Simulation summary

At the r²SCAN level, BiScPb₂O₆ [No. 148] (+1.5% uniaxial strain along [0001], other dimensions held) (remark: doubtful) shows a hole mass (harmonic mean over directions) of 1.622 m_e. At the GLLB-SC level, HgSrGeSe₄ [No. 40] shows a hole mass (harmonic mean over directions) of 0.667 m_e. According to r²SCAN, Be₅Hg₂S₇ [No. 119] has a hole mass (harmonic mean over directions) of 0.652 m_e. According to r2SCAN+D3(BJ)-ATM, H₈NC₃Cl [No. 14] (-1.2% uniaxial strain along [010]) has a hole mass (harmonic mean over directions) of 3.062 m_e, an energy relative to the unstrained cell of 0.027 meV/atom and a uniaxial stress, positive in tension of -0.175 GPa. According to r²SCAN, ScCs₂Cl₅ [No. 123] (remark: doubtful) has a hole mass (harmonic mean over directions) of 1.842 m_e. At the PBEsol level, Al₄Ga₂P₃Sb₃ [No. 115] shows a hole mass (harmonic mean over directions) of 0.178 m_e. According to r²SCAN, Rb₂KCs₃O₆ [No. 44] has a hole mass (harmonic mean over directions) of 1.983 m_e. At the SCAN level, CsRb2BiO4 [I-42m] (remark: doubtful) shows a hole mass (harmonic mean over directions) of 5.469 m_e. At the r2SCAN+rVV10 level, ReRbCsO₄ [No. 82] (remark: doubtful) shows a hole mass (harmonic mean over directions) of 8.136 m_e. At the rVV10 level, wurtzite aluminium arsenide [No. 186] (+2% uniaxial strain along [0001], other dimensions held) shows a hole mass (harmonic mean over directions) of 0.226 m_e, an energy relative to the unstrained cell of 4.014 meV/atom and a uniaxial stress, positive in tension of 2.678 GPa. At the HSE06+D3(BJ) level, C₂₂H₁₄N₂O₂S [No. 15] (-0.8% biaxial strain in the (100) plane) (remark: doubtful) shows a hole mass (harmonic mean over directions) of 6.146 m_e. At the revTPSS level, SnMg₂Te₄ [No. 121] shows a hole mass (harmonic mean over directions) of 0.476 m_e.